substitutional oxygen on the sulfur sublattice of a suspended 2H-MoS₂ monolayer at 2% compressive biaxial strain by HSE06 (remark: not checked against measurements) -> neutral formation energy with elemental references O₂ gas and α-sulfur -1.29 eV
vanadium on Se's site in free-standing monolayer 2H-WSe2 by r²SCAN+rVV10 (remark: a lower bound, as the guest's own compounds aren't counted; not checked against measurements) -> formation energy in charge state 0, W-rich conditions, with V in equilibrium with bcc V 3.10 eV, formation energy in charge state 0, Se-rich conditions, with V in equilibrium with bcc V 3.91 eV
NH on S's site in free-standing monolayer 2H-WS2 by rev-vdW-DF2 (remark: not checked against measurements) -> formation energy when neutral (from N2 gas, H2 gas and α-S) -0.01 eV